| compound | space group | case | theory | ρ [g cm⁻³] | average nearest-neighbour interatomic distance [Å] | lattice parameter a [Å] | b lattice parameter [Å] | c-axis length [Å] |
|---|---|---|---|---|---|---|---|---|
| Al1 In3 N6 Sc2 | Fmmm, No. 69 | Fmmm-ordered, unlike-pair fraction 67% | r2SCAN | 6.479 | 2.191 | 6.423 | 9.037 | 19.27 |